## an isolated pair of neutral Y and La atoms, lowest electronic state found, spin-unrestricted
scalar-relativistic LDA results
remark: unlike r2SCAN's
net number of unpaired spins (1 Å apart): 0.00